Simulation summary

harmonic transition-state theory on r2SCAN+rVV10//rev-vdW-DF2 run on conversion of the ring species cyclo[CCCHCHCH]* to cyclo[CCCCHCH]* with release of H* onto Al/Ir-terminated IrAl(110) (remark: the same calculation in rev-vdW-DF2 missed its lab check on barriers) finished: log10 of the forward rate constant in s⁻¹ (200 °C) = -3.1, log10 of the forward rate constant in s⁻¹ (300 °C) = -0.4, log10 of the forward rate constant in s⁻¹ (400 °C) = 1.5, log10 of the backward rate constant in s⁻¹ (300 °C, per site at unit coverages) = 8.7
PBEsol ΔSCF on r2SCAN+rVV10 geometries run on gaseous N,N'-diisopropylformamidine (HiPr-fmd), C atom (bonded to 3 H and C; the lower in binding energy of 2 such; one of 2 alike), isolated molecule finished: core-level C 1s binding energy (from the vacuum level, calibrated to one measured line) = 290.01 eV, core-level C 1s binding-energy shift (relative to C bonded to 4 H in gaseous CH4) = -0.83 eV